Computed values

Formula & System & Functional & Remark & Result \\
\hline
α-cristobalite SiO2(101) surface with 4.9 single silanol groups per nm² & C atom (bonded to H, 2 C and Mg; one of 8 alike) of intact adsorbed Mg(EtCp)2, adsorbed at an areal density of 0.61/nm² & PBEsol ΔSCF on r2SCAN+rVV10 geometries & its lab check passed, but had no case like this & E_B(C 1s) (adsorbate-free surface E_vac = 0, calibrated to one experimental line) 288.79 eV \\
bare amorphous InGaZnO4 & C atom (bonded to H and 2 O) of intact adsorbed HCOOH, coverage 0.86 per nm² & PBEsol ΔSCF on r2SCAN+rVV10 geometries & its lab check passed, but had no case like this; one small patch, and a learned potential made the glass; at best metastable, as a reacted form is lower; less sure, as electrons probably drifted into a level that the hole pulls down & E_B(C 1s) (adsorbate-free surface E_vac = 0, calibrated to one experimental line) 294.84 eV \\
clean (110) surface of molybdenum & C atom (bonded to H and 2 C, and to Mo of the surface) of intact adsorbed acetylacetone (enol), adsorbed at an areal density of 0.89/nm² & r2SCAN ΔSCF on r2SCAN+rVV10 geometries & its lab check passed, but had no case like this & C 1s binding energy (referenced to the Fermi level, calibrated to one measured line) 284.17 eV \\
bare Si(100), with buckled dimers (p(2×2)) & C atom (in C2H5; bonded to 3 H and C) of reacted GaEt3 (split into C4H10Ga (on Si) and C2H5 (on Si)), coverage 0.85 per nm² & HSE06 ΔSCF on r2SCAN+rVV10 geometries & its lab check passed, but had no case like this; other products may be lower & E_B(C 1s) (adsorbate-free surface E_vac = 0, calibrated to one experimental line) 289.78 eV \\